Computed values

transition-state theory on optB88-vdW//r2SCAN+rVV10 predicts that the reaction MoO2Br* + H2 → MoHOBr(OH)* on amorphous SiO₂ (4.1 OH per nm²) that has undergone O-H* + MoO₂Br₂ → O-MoO₂Br* + HBr (surface cell area 1.45 nm², p = 10 Pa) (remark: not checked against measurements; a lower path may exist; one patch of a glass that a learned potential made; the slab has a lower form; with estimated vibrations) has a log10 of the rate constant of the reaction from the adsorbed state in s⁻¹ (250 °C) of -4.6.
transition-state theory on HSE06-D3(BJ)//r2SCAN+rVV10 predicts that the reaction Ru(chd)(CO)3 → RuC9H8O3(NH2)* (in which the surface's Si-N bond parts, with what it took from the surface in brackets; Ru(chd)(CO)3 = tricarbonyl(1,3-cyclohexadiene)ruthenium) at a full inhibitor layer of butanal (bound by butanal → C4H8O*; 0.9 per nm²) on a-Si₃N₄ with 4.3 NH₂/nm² and 4.3 NH/nm² (surface cell area 1.16 nm², p = 10 Pa) (remark: not checked against measurements; its edge-sharing tetrahedra may be unusually reactive; one patch of a glass that a learned potential made; the slab has a lower form; with estimated vibrations) has a log10 of the rate constant of the reaction from the adsorbed state in s⁻¹ (250 °C) of -1.6.